Calculations on cyclo[CH(SiH)CHCHCHCH](ads) → C5H5(ads) + SiH(ads) over Si/Ti-terminated Ti₅Si₃ (0001) with optB88-vdW//rev-vdW-DF2 (remark: not checked against measurements; the program warned about an electronic state) yield a ΔE of reaction with adsorbates at infinite separation of -1.18 eV.
With r²SCAN on HSE06 geometries, we obtain for Mg on Hf's site next to Ti on Hf's site in HfZrO4 (Pc) (polar orthorhombic phase, Hf and Zr in alternate (001) planes, charge -1, spin 1/2, about C1 symmetry, nucleus: O with 1 Ti at 1.78 Å, 1 Zr at 2.22 Å and 1 Mg at 2.34 Å, 2.71 Å from the atom with the most spin) (remark: this charge is never the stable one) a ¹⁷O quadrupole coupling constant of -0.67 MHz and a spin density integrated over the atom's Voronoi cell of 0.038 electrons.
With DFT (r2SCAN), we obtain for Al on Zr's site next to Ga on Zr's site in monoclinic ZrO2 (P21/c) (charge -2, atom: Ga with 5 O at 1.92 to 2.06 Å, part of the defect) a ground-state Bader charge of Ga of 1.96 e.
With ωB97X-D3(BJ), we obtain for the product complex (PC) for the ligand exchange TaCl₅(g) + GeH₄(g) → TaHCl₄(g) + GeH₃Cl(g) (S = 0) an entropy relative to the separated reactants at 298 K and 1 bar of -126.0 J/(mol K) and a sum of Hirshfeld charges on the atoms of the first reactant of -0.13 e.